DFT results

With r2SCAN, we obtain for Y2TaRu5Si2 in P4/mbm an ε″ (interband, 3 eV) of 21 and an ε″ (interband, 5 eV) of 14.
Calculations on triclinic C26H32Cl2MnN4O2 in P-1 with r²SCAN+rVV10 yield a fully spin-polarised energy range at the top of the valence band of 0.93 eV and a conduction band edge splitting ΔEc between spin channels of 0.03 eV.
Calculations on cubic Fe3 Sb1 in Fm-3m with r2SCAN yield a magnetization M of 1.8 μB/atom.
With r²SCAN+rVV10, we obtain for tetragonal Bi4 Pd1 Pt3 Sr2 in P-4m2 an ωp of 3.76 eV, an rms electron group velocity at EF of 5.13 ×10⁵ m/s, a product of electrical resistivity ρ and carrier mean free path λ of 20.5 ×10⁻¹⁶ Ω m², a lowest plasma frequency ωp of 2.42 eV, a ħω_p (max) of 4.27 eV and a resistivity–mean free path product along the best axis of 16.0 ×10⁻¹⁶ Ω m².
With r²SCAN+U, we obtain for ZnNi2O4 in P1 an effective mass of electrons of 1.70 m₀.
Calculations on tetragonal La2 Rh4 Sn3 Zn1 in P-4m2 with r2SCAN yield a worst-axis ρ0λ of 33.5 ×10⁻¹⁶ Ω m².
Calculations on triclinic F2 O4 V3 in P1 with r²SCAN+U shifted to the HSE06 gap yield a refractive index at 589 nm for light polarized at 47° to a of 2.29, a refractive index at 589 nm for light polarized at 44° to a of 1.97 and a principal refractive index at 589 nm (34° from b) of 2.66.
With r2SCAN, we obtain for orthorhombic Ag1 Ba3 Ga4 in Pmmn an ωp of 2.24 eV, an rms electron group velocity at EF of 4.35 ×10⁵ m/s, a product of electrical resistivity ρ and carrier mean free path λ of 44.9 ×10⁻¹⁶ Ω m², a lowest plasma frequency ωp of 0.85 eV, a ħω_p (max) of 3.10 eV and a resistivity–mean free path product along the best axis of 24.1 ×10⁻¹⁶ Ω m².